First-principles data

r2SCAN predicts that orthorhombic Ca$_5$Rh$_2$Ag$_2$ (Cmce, orthorhombic) has a Rh–Rh nearest-neighbor distance of 2.60 Å, a NN Ca–Rh separation of 2.98 Å and a NN Ca–Ag separation of 3.13 Å.